First-principles data

When SmPd2Si2 (I4/mmm) is calculated with r2SCAN, the average volume per atom is 17.4 Å³ per atom.
We ran r2SCAN on Pd6InPo2 (P4mm) and found that its average volume per atom is 19.7 Å³ per atom.
When Tb5MgNi2 (I4/mcm) is calculated with r2SCAN, the average volume per atom is 25.2 Å³ per atom.
We ran rev-vdW-DF2 on α-platinum dioxide (P-3m1) and found that its average volume per atom is 11.8 Å³ per atom.